Computed values

| Crystal | Symmetry | Case | Theory | Remark | Result |
|---|---|---|---|---|---|
| disilicon dinitride oxide | Cmc21, No. 36 | complex formed by carbon on the nitrogen site and an oxygen vacancy, global-minimum configuration found for each charge state | HSE06 hybrid DFT | not checked against measurements | lowest eigenvalue of the elastic dipole tensor in charge state +1, with the Fermi level at the VBM (positive for lattice expansion) 0.3 eV; elastic dipole tensor, middle principal component, q = +1, EF at VBM, positive if the defect expands the lattice 10.1 eV; largest eigenvalue of the defect force-dipole tensor at charge +1, with the Fermi level at the valence band edge (positive when the defect expands the lattice) 12.9 eV |
| cubic diamond (carbon) | - | complex formed by an aluminum substitutional and a silicon substitutional, global-minimum configuration found for each charge state | r2SCAN meta-GGA | the pair may not be bound | lowest eigenvalue of the elastic dipole tensor in charge state -1, with the Fermi level at the VBM (positive for lattice expansion) 49.4 eV; elastic dipole tensor, middle principal component, q = -1, EF at VBM, positive if the defect expands the lattice 58.7 eV; largest eigenvalue of the defect force-dipole tensor at charge -1, with the Fermi level at the valence band edge (positive when the defect expands the lattice) 58.7 eV |
| 4H-SiC | P63mc | As on Si's site next to Sc on Si's site, in its lowest form at each charge | r2SCAN meta-GGA | not checked against measurements | algebraically smallest eigenvalue of Pij, the elastic dipole tensor, in the 0 charge state (positive if the crystal expands) 12.3 eV; intermediate eigenvalue of the elastic dipole tensor in charge state 0 (positive for lattice expansion) 18.8 eV; P1 in the 0 charge state (elastic dipole principal values ordered P1 ≥ P2 ≥ P3, positive for dilatation of the crystal) 18.8 eV |
| β-Ga2O3 | C2/m | Ir on Ga's site, in its lowest form at each charge | DD-r²SCAN | the supercell may bias an open shell's anisotropy; not checked against measurements | lowest eigenvalue of the elastic dipole tensor in charge state +2, with the Fermi level at the VBM (positive for lattice expansion) 1.6 eV; elastic dipole tensor, middle principal component, q = +2, EF at VBM, positive if the defect expands the lattice 5.5 eV; largest eigenvalue of the defect force-dipole tensor at charge +2, with the Fermi level at the valence band edge (positive when the defect expands the lattice) 6.0 eV |
| beta-Si3N4 | P63/m | Fe on Si's site, in its lowest form at each charge | HSE06 hybrid DFT | the supercell may bias an open shell's anisotropy; not checked against measurements | lowest eigenvalue of the elastic dipole tensor in charge state -2, with the Fermi level at the VBM (positive for lattice expansion) 12.3 eV; elastic dipole tensor, middle principal component, q = -2, EF at VBM, positive if the defect expands the lattice 17.8 eV; largest eigenvalue of the defect force-dipole tensor at charge -2, with the Fermi level at the valence band edge (positive when the defect expands the lattice) 20.9 eV |
| rhombohedral LaAlO3 | R-3c | Mn on Al's site, in its lowest form at each charge | HSE06 hybrid DFT | rough, as the host's stress is far from linear; the supercell may bias an open shell's anisotropy; not checked against measurements | lowest eigenvalue of the elastic dipole tensor in charge state +1, with the Fermi level at the VBM (positive for lattice expansion) 0.7 eV; elastic dipole tensor, middle principal component, q = +1, EF at VBM, positive if the defect expands the lattice 1.3 eV; largest eigenvalue of the defect force-dipole tensor at charge +1, with the Fermi level at the valence band edge (positive when the defect expands the lattice) 1.3 eV |
| θ-alumina | - | complex formed by silicon on the aluminum site and silicon on the aluminum site, global-minimum configuration found for each charge state | HSE06 hybrid DFT | not checked against measurements | lowest eigenvalue of the elastic dipole tensor in charge state -2, with the Fermi level at the VBM (positive for lattice expansion) 11.5 eV; elastic dipole tensor, middle principal component, q = -2, EF at VBM, positive if the defect expands the lattice 11.6 eV; largest eigenvalue of the defect force-dipole tensor at charge -2, with the Fermi level at the valence band edge (positive when the defect expands the lattice) 37.9 eV |
| baddeleyite (zirconia) | - | complex formed by magnesium on the zirconium site and yttrium on the zirconium site, global-minimum configuration found for each charge state | DD-r²SCAN | the supercell may bias an open shell's anisotropy; not checked against measurements | algebraically smallest eigenvalue of Pij, the elastic dipole tensor, in the 0 charge state (positive if the crystal expands) 2.1 eV; intermediate eigenvalue of the elastic dipole tensor in charge state 0 (positive for lattice expansion) 7.0 eV; P1 in the 0 charge state (elastic dipole principal values ordered P1 ≥ P2 ≥ P3, positive for dilatation of the crystal) 13.6 eV |
| wurtzite AlN | P63mc | Ga on Al's site next to Hf on Al's site, in its lowest form at each charge | HSE06 hybrid DFT | not checked against measurements | lowest eigenvalue of the elastic dipole tensor in charge state +1, with the Fermi level at the VBM (positive for lattice expansion) 11.5 eV; elastic dipole tensor, middle principal component, q = +1, EF at VBM, positive if the defect expands the lattice 11.6 eV; largest eigenvalue of the defect force-dipole tensor at charge +1, with the Fermi level at the valence band edge (positive when the defect expands the lattice) 15.6 eV |
| α-quartz silica | P3221, No. 154 | complex formed by zirconium on the silicon site and a hydrogen interstitial, global-minimum configuration found for each charge state | HSE06 hybrid DFT | not checked against measurements | lowest eigenvalue of the elastic dipole tensor in charge state +1, with the Fermi level at the VBM (positive for lattice expansion) -1.1 eV; elastic dipole tensor, middle principal component, q = +1, EF at VBM, positive if the defect expands the lattice 4.1 eV; largest eigenvalue of the defect force-dipole tensor at charge +1, with the Fermi level at the valence band edge (positive when the defect expands the lattice) 8.6 eV |
| gallium arsenide | - | complex formed by copper on the gallium site and a gallium-on-arsenic antisite, global-minimum configuration found for each charge state | DD-r²SCAN | the spin is unsure | algebraically smallest eigenvalue of Pij, the elastic dipole tensor, in the 0 charge state (positive if the crystal expands) -6.7 eV; intermediate eigenvalue of the elastic dipole tensor in charge state 0 (positive for lattice expansion) -0.9 eV; P1 in the 0 charge state (elastic dipole principal values ordered P1 ≥ P2 ≥ P3, positive for dilatation of the crystal) 7.7 eV |
| HfZrO4 | Pc | C on O's site next to Sc on Hf's site, an ordered alloy, in its lowest form at each charge | HSE06 hybrid DFT | not checked against measurements | lowest eigenvalue of the elastic dipole tensor in charge state -1, with the Fermi level at the VBM (positive for lattice expansion) -1.6 eV; elastic dipole tensor, middle principal component, q = -1, EF at VBM, positive if the defect expands the lattice 14.8 eV; largest eigenvalue of the defect force-dipole tensor at charge -1, with the Fermi level at the valence band edge (positive when the defect expands the lattice) 16.8 eV |
| hexagonal germanium dioxide | - | platinum interstitial, ground-state configuration along the migration path | DFT (PBEsol) | a rival form or path lies close; not checked against measurements | algebraically smallest eigenvalue of Pij, the elastic dipole tensor, in the 0 charge state (positive if the crystal expands) 2.3 eV; intermediate eigenvalue of the elastic dipole tensor in charge state 0 (positive for lattice expansion) 2.9 eV; P1 in the 0 charge state (elastic dipole principal values ordered P1 ≥ P2 ≥ P3, positive for dilatation of the crystal) 7.3 eV |
| magnesium oxide | - | complex formed by sulfur on the oxygen site and an oxygen vacancy, ground-state configuration along the migration path | r2SCAN meta-GGA | a rival form or path lies close; not checked against measurements | algebraically smallest eigenvalue of Pij, the elastic dipole tensor, in the 0 charge state (positive if the crystal expands) 18.8 eV; intermediate eigenvalue of the elastic dipole tensor in charge state 0 (positive for lattice expansion) 20.0 eV; P1 in the 0 charge state (elastic dipole principal values ordered P1 ≥ P2 ≥ P3, positive for dilatation of the crystal) 20.6 eV |
| HfO2 | Pca21 | Al on Hf's site next to Y on Hf's site, in its lowest form at each charge | r2SCAN meta-GGA | not checked against measurements | lowest eigenvalue of the elastic dipole tensor in charge state -2, with the Fermi level at the VBM (positive for lattice expansion) 0.9 eV; elastic dipole tensor, middle principal component, q = -2, EF at VBM, positive if the defect expands the lattice 4.0 eV; largest eigenvalue of the defect force-dipole tensor at charge -2, with the Fermi level at the valence band edge (positive when the defect expands the lattice) 16.4 eV |
| silicon | - | complex formed by an aluminum substitutional and a bismuth substitutional, global-minimum configuration found for each charge state | DD-r²SCAN | - | algebraically smallest eigenvalue of Pij, the elastic dipole tensor, in the 0 charge state (positive if the crystal expands) 11.3 eV; intermediate eigenvalue of the elastic dipole tensor in charge state 0 (positive for lattice expansion) 12.5 eV; P1 in the 0 charge state (elastic dipole principal values ordered P1 ≥ P2 ≥ P3, positive for dilatation of the crystal) 12.5 eV |
| hafnium silicate | I41/amd, No. 141 | complex formed by fluorine on the oxygen site and titanium on the hafnium site, global-minimum configuration found for each charge state | DD-r²SCAN | the supercell may bias an open shell's anisotropy; not checked against measurements | algebraically smallest eigenvalue of Pij, the elastic dipole tensor, in the 0 charge state (positive if the crystal expands) -5.5 eV; intermediate eigenvalue of the elastic dipole tensor in charge state 0 (positive for lattice expansion) -1.0 eV; P1 in the 0 charge state (elastic dipole principal values ordered P1 ≥ P2 ≥ P3, positive for dilatation of the crystal) 2.8 eV |
| diamond-cubic Ge | Fd-3m | P on Ge's site next to S on Ge's site, in its lowest form at each charge | DD-r²SCAN | - | lowest eigenvalue of the elastic dipole tensor in charge state +1, with the Fermi level at the VBM (positive for lattice expansion) -5.4 eV; elastic dipole tensor, middle principal component, q = +1, EF at VBM, positive if the defect expands the lattice -5.4 eV; largest eigenvalue of the defect force-dipole tensor at charge +1, with the Fermi level at the valence band edge (positive when the defect expands the lattice) 12.6 eV |
| zinc oxide | - | complex formed by silver on the zinc site and a zinc vacancy, global-minimum configuration found for each charge state | HSEsol | not checked against measurements | lowest eigenvalue of the elastic dipole tensor in charge state -2, with the Fermi level at the VBM (positive for lattice expansion) 1.5 eV; elastic dipole tensor, middle principal component, q = -2, EF at VBM, positive if the defect expands the lattice 5.9 eV; largest eigenvalue of the defect force-dipole tensor at charge -2, with the Fermi level at the valence band edge (positive when the defect expands the lattice) 8.3 eV |
| gallium nitride | - | complex formed by cadmium on the gallium site and a lithium interstitial, global-minimum configuration found for each charge state | DD-r²SCAN | not checked against measurements | lowest eigenvalue of the elastic dipole tensor in charge state +1, with the Fermi level at the VBM (positive for lattice expansion) 14.8 eV; elastic dipole tensor, middle principal component, q = +1, EF at VBM, positive if the defect expands the lattice 17.6 eV; largest eigenvalue of the defect force-dipole tensor at charge +1, with the Fermi level at the valence band edge (positive when the defect expands the lattice) 17.9 eV |
| zinc-blende AlAs | F-43m | interstitial Au, in the lowest form on its migration path | r2SCAN meta-GGA | a rival form or path lies close; not checked against measurements | lowest eigenvalue of the elastic dipole tensor in charge state +1, with the Fermi level at the VBM (positive for lattice expansion) 8.0 eV; elastic dipole tensor, middle principal component, q = +1, EF at VBM, positive if the defect expands the lattice 9.5 eV; largest eigenvalue of the defect force-dipole tensor at charge +1, with the Fermi level at the valence band edge (positive when the defect expands the lattice) 9.5 eV |
| indium phosphide | - | complex formed by oxygen on the phosphorus site and silicon on the indium site, global-minimum configuration found for each charge state | r2SCAN meta-GGA | - | algebraically smallest eigenvalue of Pij, the elastic dipole tensor, in the 0 charge state (positive if the crystal expands) -19.8 eV; intermediate eigenvalue of the elastic dipole tensor in charge state 0 (positive for lattice expansion) -17.8 eV; P1 in the 0 charge state (elastic dipole principal values ordered P1 ≥ P2 ≥ P3, positive for dilatation of the crystal) -5.7 eV |
| cubic Y2O3 | Ia-3 | S on O's site next to a vacancy of O, in the lowest form on its migration path | DFT (PBEsol) | a rival form or path lies close; not checked against measurements | lowest eigenvalue of the elastic dipole tensor in charge state +2, with the Fermi level at the VBM (positive for lattice expansion) 1.9 eV; elastic dipole tensor, middle principal component, q = +2, EF at VBM, positive if the defect expands the lattice 10.9 eV; largest eigenvalue of the defect force-dipole tensor at charge +2, with the Fermi level at the valence band edge (positive when the defect expands the lattice) 16.2 eV |
| zinc-blende SiGe | - | complex formed by tin on the germanium site and a silicon vacancy, ordered phase of the alloy, minimum-energy defect configuration at each q | HSE06 hybrid DFT | not checked against measurements | lowest eigenvalue of the elastic dipole tensor in charge state -2, with the Fermi level at the VBM (positive for lattice expansion) -21.9 eV; elastic dipole tensor, middle principal component, q = -2, EF at VBM, positive if the defect expands the lattice 0.9 eV; largest eigenvalue of the defect force-dipole tensor at charge -2, with the Fermi level at the valence band edge (positive when the defect expands the lattice) 0.9 eV |